Calculated properties

When the orthorhombic chromium monoboride (001) surface (t_film = 5.8 Å) is calculated with r²SCAN, the total magnetic moment per atom is 0.38 μ_B/atom.

When the (11-20) surface of NiAl in R-3m (5.4 Å film) is calculated with PBEsol, the mean nearest-neighbour (NN) spacing is 2.408 Å, the separation of the film's two opposite outermost atomic planes is 4.231 Å and the shortest interatomic distance is 2.340 Å.

When In4Ga2P3As3 in No. 8 is calculated with r²SCAN, the cell length a is 21.53 Å, the b-axis length is 4.141 Å, the lattice parameter c is 7.185 Å, the mass per unit volume is 5.038 g cm⁻³, the mean nearest-neighbour (NN) spacing is 2.483 Å and the lattice parameter β (conventional cell) is 109.5 °.

When a neutral Ba-site vacancy in MgCu2-type BaPd2 (24-atom cell, Ba-rich growth conditions) is calculated with r²SCAN, the energy of formation is 1.70 eV.

We ran PBEsol on Ga3PAsSb in No. 156 and found that its cell length a is 4.058 Å and its lattice parameter c is 9.964 Å.

When the NiAg (11-20) surface in No. 187 (t_film = 5.5 Å) is calculated with PBE, the theoretical energy gap is 0.00 eV.

When a thin (110)-oriented layer of TlAs (ca. 9 Å thick, outermost arsenic exchanged for bismuth) is calculated with r2SCAN+D3(BJ), the density of states within about 0.2 eV of the Fermi energy is 0.155 states/eV per atom.

We ran PBEsol on the CaPd2As2 (100) surface in No. 139 (t_film = 8.6 Å) (remark: doubtful) and found that its density of states within about 0.2 eV of the Fermi energy is 0.440 states/eV per atom.

We ran PBEsol on the Cd2SSe (110) surface in No. 123 (t_film = 8.3 Å) and found that its density of states within about 0.2 eV of the Fermi energy is 0.132 states/eV per atom.

We ran rVV10 on a free-standing 2D crystal of BiSb7S6Se6 and found that its mean nearest-neighbour (NN) spacing is 2.644 Å, its vertical distance between the top and bottom atoms is 11.01 Å, its cell length a is 4.000 Å, its b-axis length is 11.35 Å, its average distance d_avg from Bi to the 3 nearest atoms is 2.870 Å and its average distance d_avg from Sb to the 3 nearest atoms is 2.678 Å.

We ran PBEsol on the HfSnO4 (100) surface in No. 65 (t_film = 6.8 Å) and found that its theoretical energy gap is 1.81 eV.

When Se substituting for S in a sheet of WS2 (1 in 24) is calculated with HSE06 (remark: doubtful), the electron affinity χ is 3.75 eV.

When the Ti9Se2 (010) surface in No. 55 (t_film = 7.7 Å) is calculated with LDA, the density of states within about 0.2 eV of the Fermi energy is 1.508 states/eV per atom.

When neutral Nb on the Pt site in Nb2RuPt in No. 123 (relative to the pure elements, supercell of 32 atoms) is calculated with PET-OMAD-S (machine-learned potential), the energy of formation is 1.06 eV.

When the MgFeO2 (11-20) surface in No. 166 (t_film = 4.4 Å) is calculated with PBEsol, the mean nearest-neighbour (NN) spacing is 2.017 Å, the separation of the film's two opposite outermost atomic planes is 2.896 Å and the shortest interatomic distance is 1.994 Å.

When CsK2ScV2O8 in No. 164 is calculated with PBE, the heat of formation is -2.60 eV per atom.

We ran LDA on a free-standing 2D crystal of MnZnBr4 in No. 10 (number of layers: 2) and found that its largest local spin magnetic moment μ_spin is 4.256 Bohr magnetons.

We ran r2SCAN+D3(BJ) on a Bi dopant on a Ta site in TaWS4 in No. 187 (1 out of 4) and found that its cell length a is 3.309 Å, its lattice parameter c is 12.33 Å, its mean dopant-site bond length (CN = 6) is 2.656 Å and its ΔV_atom/V_atom is 4.205 %.

We ran PBE on a Ge dopant on a Si site in full-Heusler Co2FeSi (12.5% Ge substitution) and found that its net spin magnetisation per cell is 44.82 Bohr magnetons and its largest local spin magnetic moment μ_spin is 2.838 Bohr magnetons.

We ran PBE+D2 on a Co dopant on a Ni site in nickel ditelluride in No. 12 (-0.75% (10-10) epitaxial strain, dopant fraction 1/8) and found that its density of states within about 0.4 eV of the Fermi energy is 0.513 states/eV per atom.

We ran PBEsol on a neutral Sn-site vacancy in SnSiGe2 in No. 156 (relative to the pure elements, supercell of 36 atoms) and found that its energy of formation is 2.46 eV.

Measurements on TiO2 (rutile, P42/mnm) find a mean surface energy of 2.2 J/m² (anhydrous surface). When the (110) surface of rutile TiO2 in P42/mnm (16.1 Å film) is calculated with PBE (remark: doubtful: it includes the strain energy of another functional's geometry), the E_surf is 0.51 J/m2.

When bulk Bi2Te2Se (R-3m) is measured, the band gap is 0.3 eV. When a sheet of Bi2Te2Se in R-3m (1 layer) is calculated with r²SCAN, the theoretical energy gap is 1.21 eV.

When neutral Ga on the P site in AlGaP2 in No. 115 (32-atom supercell) is calculated with PBE, the average displacement of first-nearest-neighbor atoms away from the defect site is 0.106 Å and the maximum host-atom displacement is 0.135 Å.

We ran PBE on Ta2Nb2CN3 in No. 156 and found that its cell length a is 3.004 Å and its lattice parameter c is 11.09 Å.

When CsKSBr3I3 in R3m is calculated with LDA (remark: doubtful), the electron effective mass m* is 0.21 m0.

When Hf3ZrO8 in No. 1 is calculated with PBE, the mass per unit volume is 8.881 g cm⁻³, the mean nearest-neighbour (NN) spacing is 2.083 Å, the cell length a is 5.153 Å, the b-axis length is 5.204 Å, the lattice parameter c is 5.338 Å and the average distance d_avg from Hf to the 7 nearest atoms is 2.154 Å.

When Zn2GeSiN4 in No. 7 is calculated with PW91, the heat of formation is -0.49 eV per atom.

We ran rVV10 on N substituting for Se (next to 3 Mo) in WMoSe4 in P-6m2 (1 in 16) and found that its cell length a is 3.330 Å, its lattice parameter c is 13.15 Å, its mean dopant-site bond length (CN = 3) is 2.010 Å and its ΔV_atom/V_atom is -1.363 %.

When Zn substituting for Al (next to 6 Al and 8 Ru) in Ru2Cu3Al5 in P4/mmm (1 in 20) is calculated with vdW-DF2 (remark: doubtful: it includes the strain energy of another functional's geometry), the substitution energy is 1.32 eV.

We ran PBEsol on Ag3Li2Cd in No. 164 and found that its density of states within about 0.4 eV of the Fermi energy is 0.290 states/eV per atom, its largest normal-mode wavenumber at the simulation cell's Brillouin-zone center is 356.2 1/cm, its unscreened plasma energy averaged over polarisation directions is 7.065 eV, its ħω_p,ab is 7.117 eV, its Drude plasma energy ħω_p along the c axis is 6.960 eV and its orientation-averaged ρλ product is 10.43 10⁻¹⁶ Ω m².

When InSbSeTe2 in No. 160 is calculated with PET-OMat-S+D3(BJ) (machine-learned potential), the elastic modulus C44 is 6.26 GPa.